Sm3Ni6Ga2 (space group Im-3m) | r²SCAN | plasma frequency ω_p: 2.07 eV | r.m.s. Fermi speed: 1.89 ×10⁵ m/s | figure of merit ρ_0λ: 24.1 ×10⁻¹⁶ Ω m²
Ti3TaRh4 (space group Pmma) | r²SCAN | hyperbolic spectral bandwidth Δ(ħω): 0.00 eV | avg. Im ε_inter for λ from 800 to 2500 nm: 47